First-principles data

PBEsol+D3(BJ) predicts that the tetragonal AlLiO2(110) surface [I41/amd] (6.9 Å film) (remark: doubtful: it includes the strain energy of another functional's geometry) has a surface formation energy of 2.97 J m-2. HSE06 gives the (11-20) surface of UCu2P2 [P-3m1] (5.8 Å film) (remark: doubtful) a calculated E_gap of 0.59 eV. HSE06 gives neutral interstitial Pt (Pt_i) in tetragonal Pt3IrBa2Ge4 [P-4m2] (30-atom cell) an electronic density of states near the Fermi level (within about 0.4 eV) of 0.364 states/eV per atom. r2SCAN predicts that the (100) surface of BaLaAu4 [I-4m2] (4.2 Å film) has a surface formation energy of 0.76 J m-2. PET-OMat-S (machine-learned potential) predicts that orthorhombic Co3AlMo2Ti6 [Cmmm] has a G_Hill of 54.33 GPa, a Young's modulus E in the Hill approximation of 145.5 GPa, a highest zone-center phonon frequency of the computed cell of 360.4 cm^-1, a mixing energy relative to Ti3MoAl2 and Ti3MoCo2 in the Cmmm structure of 35.58 meV per atom, a Poisson's ratio (Voigt–Reuss–Hill average) of 0.339 and an isotropic aggregate VP of 5.864 km s⁻¹. r2SCAN gives Cu3AgGe2S6 [P1] an electronic density of states near the Fermi level (within about 0.4 eV) of 0.116 states/eV per atom and a mixing energy relative to Cu2GeS3 and Ag2GeS3 in the Imm2 structure of 8.811 meV per atom. HISS gives a (100) thin film of AlGa2MgCa (about 11 Å thick, with Ge for the outermost Al) a work function Φ of 3.84 eV. r2SCAN gives Sb substituting for Te in K2TeS3 [P21/c] (1 in 4) a substitution energy E_sub of 0.10 eV.